Simulation summary

At the rVV10 level, W₃NbS₇Se [Pm] (remark: doubtful: it includes the strain energy of another functional's geometry) shows a formation energy of -0.9 eV per atom.
At the DFT (r2SCAN) level, GeHfO4 [P-6m2] shows a formation energy of -2.6 eV per atom.
According to DFT-PBEsol, PdMoGe [P4/nmm] has a formation energy of -0.1 eV per atom.
At the PBE+D3(BJ) level, VWS₂Se₂ [P6̄m2] shows a formation energy of -0.8 eV per atom.
At the DFT (LDA) level, Ge3Si3N8 [P-6] shows a formation energy of -0.9 eV per atom.
According to DFT (r2SCAN), carborundum [Pmm2] has a formation energy of 0.5 eV per atom. In the lab, SiC (cubic, beta, F-43m) shows a formation enthalpy of -65.3 kJ/mol (298.15 K).
At the revPBE+SOC level, a 2D slab of moly disulfide shows a formation energy of -0.8 eV per atom.
At the SevenNet-0+D3(BJ) (machine-learned potential) level, Hf₃S₄Se₂ [P3̄m1] shows a formation energy of -1.6 eV per atom.
At the AM05 level, CuAgMg [Imma] (remark: doubtful: it includes the strain energy of another functional's geometry) shows a formation energy of -0.1 eV per atom.
According to DFT-PBE, Al₂Ca [P6/mmm] (starting from the P6/mmm structure) has a formation energy of -0.3 eV per atom. Measurements on Al2Ca (Fd-3m) find a formation enthalpy of -100 kJ/mol.
At the PET-OMat-S (machine-learned potential) level, defect chalcopyrite zinc gallium sulfide shows a formation energy of -0.7 eV per atom.
At the PET-OMat-S (machine-learned potential) level, ErK₃I₆ [Fm3̄m] shows a formation energy of -1.5 eV per atom.
According to DFT (LDA), ZrTiO4 [I-4m2] has a formation energy of -3.6 eV per atom. Experimentally, ZrTiO4 (Pbcn) has a formation enthalpy of -2024.1 kJ/mol (298 K).
According to PBE+U, Co₆GdGe₆ [Cmcm] has a formation energy of -0.3 eV per atom.
According to r2SCAN+D3(BJ), ordered In₀.₅Ga₀.₅Te [P6̄m2] (remark: doubtful: it includes the strain energy of another functional's geometry) has a formation energy of -0.4 eV per atom.
At the TPSS level, ordered W₀.₅Mo₀.₅S₂ [P6̄m2] (remark: doubtful: it includes the strain energy of another functional's geometry) shows a formation energy of -0.8 eV per atom.
According to PBE+D3, ordered InSe₀.₅S₀.₅ [P6̄m2] (remark: doubtful: it includes the strain energy of another functional's geometry) has a formation energy of -0.6 eV per atom.
According to DFT-PBE, AsFeNi2O6 [R3] has a formation energy of -0.9 eV per atom.
According to DFT-PBEsol, PdCo₆ [P3̄m1] has a formation energy of 0.1 eV per atom.
At the DFT-PBEsol level, Sr2HfZrO6 [I4/m] (remark: doubtful: it includes the strain energy of another functional's geometry) shows a formation energy of -3.4 eV per atom.
According to DFT-PBEsol, VCoSi [F-43m] (remark: doubtful: it includes the strain energy of another functional's geometry) has a formation energy of -0.6 eV per atom.
At the PW91 level, Al₆As [R3̄m] (remark: doubtful: it includes the strain energy of another functional's geometry) shows a formation energy of 0.1 eV per atom.
At the DFT (r2SCAN) level, Ag₄CsSe₃ [P4/mmm] (remark: doubtful: it includes the strain energy of another functional's geometry) shows a formation energy of -0.4 eV per atom.
According to SevenNet-0 (machine-learned potential), BiTiCa₂O₆ [Fm3̄m] has a formation energy of -2.3 eV per atom.
At the rev-vdW-DF2 level, Ga₅BAs₆ [P3m1] shows a formation energy of -0.2 eV per atom.
At the PET-OMat-S (machine-learned potential) level, TiZrHf₂N₄ [P2/m] shows a formation energy of -1.8 eV per atom.
According to DFT-PBE, Hf₂ScKO₆ [Amm2] has a formation energy of -3.1 eV per atom.
According to DFT (r2SCAN), Zr2CSe MAX phase [P63/mmc] has a formation energy of -1.4 eV per atom.
At the DFT-PBEsol level, AlCo₂W [Fm3̄m] shows a formation energy of -0.2 eV per atom.
At the DFT-PBE level, Zr₂HfCN₂ [P3̄m1] (remark: doubtful: it includes the strain energy of another functional's geometry) shows a formation energy of -1.5 eV per atom.
At the SevenNet-0 (machine-learned potential) level, ordered Sn₀.₃₇₅Si₀.₆₂₅ [R3m] shows a formation energy of 0.2 eV per atom.
According to PET-OMat-S (machine-learned potential), MoTi₃Si₄ [Pmmm] has a formation energy of -0.4 eV per atom.